A Ga atom (bonded to 4 O; 3.41 Å from the defect) at an O vacancy (charge 0; the missing O was bonded to 1 In, 1 Ga and 2 Zn; nearest metals Ga at 1.5 Å, Zn at 1.8 Å, In at 2.3 Å, Zn at 2.6 Å and Ga at 3.4 Å) in amorphous InGaZnO4 (cooled at 270 K/ps) was studied in HSE06 on r²SCAN geometries (remark: such values missed their lab check; a learned potential made the glass; the structure isn't a minimum in HSE06; includes a lasting rearrangement of the glass), where its quadrupole coupling C_Q of ⁷¹Ga equals 21.7 MHz.